Computed values

strontium zirconium oxide (space group Imma, no. 74) (shear strain of +3.6% between the [010] and [001] directions) was studied in DFT (PBEsol), where its calculated bandgap equals 3.57 eV.
Within PET-OMAD-S (machine-learned potential), tetragonal barium titanium oxide (space group P4mm, no. 99) (biaxial ε∥ = -1%, (001) plane) is found to have an energy relative to the unstrained structure of 2.219 meV atom⁻¹ and an average in-plane stress (tensile positive) of -2.777 GPa.
Within SCAN, MgTiO3 (space group I4/mcm) (remark: doubtful: it includes the strain energy of another functional's geometry) is found to have a formation energy from the elements of -3.06 eV atom⁻¹. Experiment gives MgTiO3 (trigonal, R-3) a formation enthalpy of -1572.6 kJ/mol (298 K).
Within r2SCAN meta-GGA, Ba3Zr2SnO9 (space group P4/mmm, no. 123) (under 3 GPa pressure) is found to have a cell parameter a of 4.166 angstrom, a lattice parameter c of 12.43 angstrom, a density of 6.596 g/cm^3, a mean nearest-neighbor separation of 2.241 angstrom and an average Ba-site bond length (12 nearest neighbors) of 2.941 angstrom.
PbWSe4 (space group P2/m, no. 10) was studied in r²SCAN+rVV10 (remark: doubtful: it includes the strain energy of another functional's geometry), where its formation energy from the elements equals -0.28 eV atom⁻¹.
ScSi2TaO8 (space group I-4m2) (+1.5% biaxial strain in the (110) plane) was studied in DFT (PBEsol), where its frequency of the lowest Γ-point optical mode (negative values denote imaginary frequencies) equals 142.2 cm^-1, its relative permittivity εr (electronic contribution, averaged over directions) equals 4.429 and its long-wavelength refractive index n∞ averaged over polarisation directions equals 2.105.
Within HSE06@PBE, corundum-type Mg4Ta2O9 (space group P-3c1, no. 165) (biaxial ε∥ = +2.4%, (11-20) plane) is found to have a calculated lowest direct bandgap of 6.171 eV.
An isolated sheet of indium(II) sulfide (biaxial strain ε∥ = +1.5%) was studied in DFT (PBEsol), where its mean nearest-neighbor separation equals 2.531 angstrom, its thickness between the outermost atoms equals 5.093 angstrom, its minimum first-shell distance around S equals 2.531 angstrom and its distance from S to its farthest first-shell neighbor equals 2.531 angstrom.
Within DFT-LDA, ordered Sn0.625Si0.375 (space group P-43m, no. 215) (using the Sn5Ge3 cell parameters) is found to have a B0 of 48 GPa.
Within MACE-MPA-0 (machine-learned potential), MgZn2Se3 (space group P3m1, no. 156) is found to have a volume per atom of 24.9 Å3/atom.
KBiHf2O6 (space group Amm2, no. 38) (biaxial ε∥ = +2.4%, (001) plane) was studied in BLYP, where its calculated lowest direct bandgap equals 3.701 eV.
Within DFT (PBE), Hf6Co8Pd7Ga8 (space group R3m, no. 160) is found to have a volume per atom of 15.7 Å3/atom.
ordered Sn0.5Ge0.5O (space group Pmc2_1, no. 26) was studied in rev-vdW-DF2, where its directional harmonic mean hole mass ⟨1/mh*⟩⁻¹ equals 0.576 m_e.
Within PBE+D3(BJ), an isolated sheet of Bi2Sb4Se6Te3 (biaxial strain ε∥ = +1.2%) is found to have an electron affinity of 4.97 eV.
Within rSCAN, Ca3PbF8 (space group Pm-3m) is found to have a calculated bandgap of 5.43 eV.
An isolated sheet of Sc4COCl4 was studied in DFT (PBEsol), where its calculated bandgap equals 0.00 eV.
Within WC, marcasite-type iron diselenide (space group Pnnm, no. 58) (+2% biaxial strain in (010), no Poisson relaxation) is found to have a frequency of the lowest Γ-point optical mode (negative values denote imaginary frequencies) of 145.4 cm^-1.
Sn5SiGe6 (space group P31m, no. 157) was studied in PET-OMAD-S (machine-learned potential), where its volume per atom equals 27.1 Å3/atom.
Within DFT (PBE), CrMoO6 (space group P4/mmm) is found to have a magnetic moment per atom of 0.03 μB per atom.
Within PET-OMat-S (machine-learned potential), In2AlP3 (space group I-4m2, no. 119) is found to have a B0 of 66 GPa.
Within PBE+U, K3Na11Co2O9 (space group P3, no. 143) is found to have a magnetic moment per atom of 0.24 μB per atom.
zirconium disulphide (space group I4_1/amd, no. 141) was studied in GFN1-xTB (tight binding) (remark: doubtful: it relaxed to a cell whose proportions differ from the given one's by over 8%), where its calculated lowest direct bandgap equals 0.929 eV.
ordered Cd0.25Zn0.75O (space group Cm, no. 8) (biaxial ε∥ = -2%, (100) plane) was studied in DFT (PBEsol) (remark: doubtful: the gap is so narrow that the bands may be inverted), where its directional harmonic mean hole mass ⟨1/mh*⟩⁻¹ equals 0.178 m_e.
SnCdSeTe (space group Pmn2_1, no. 31) (using the SnGeSeTe cell parameters) was studied in rev-vdW-DF2, where its mean nearest-neighbor separation equals 2.792 angstrom and its average Cd-site bond length (3 nearest neighbors) equals 3.002 angstrom.
Within DFT (PBEsol), LiB (space group P63/mmc) (+4.5% shear strain between [0001] and [1-100]) is found to have a DOS within ~0.2 eV of EF of 0.142 states/eV per atom, an energy relative to the unstrained structure of 0.516 meV atom⁻¹ and a shear stress τ of 0.320 GPa.
LiGaHf2O6 (space group Pmm2) was studied in PW91, where its calculated lowest direct bandgap equals 1.762 eV.
ScLuO3 (space group P2_1/m, no. 11) was studied in DFT-LDA, where its effective mass of electrons equals 1.14 m_e.
Within PET-OMat-S (machine-learned potential), chalcopyrite copper indium disulfide (-3% biaxial strain in (100), no Poisson relaxation) is found to have an energy relative to the unstrained structure of 18.36 meV atom⁻¹ and an average in-plane stress (tensile positive) of -4.835 GPa.
Within DFT (PBEsol), ordered CdS0.25Se0.5Te0.25 (space group Pmm2, no. 25) (uniaxial strain ε = -2% along [010]) is found to have a volume per atom of 28.6 Å3/atom.
Within DFT (PBE), ZrSi3O8 (space group P3m1, no. 156) is found to have a cell parameter a of 5.470 angstrom, a lattice parameter c of 9.361 angstrom, a density of 2.077 g/cm^3 and a mean nearest-neighbor separation of 1.648 angstrom.
Within r2SCAN meta-GGA, an isolated sheet of WAsBr (remark: doubtful) is found to have an ionisation energy of 6.08 eV.
Mn2CoCuSb2 (space group R3m) was studied in SCAN, where its magnetic moment per atom equals 1.34 μB per atom.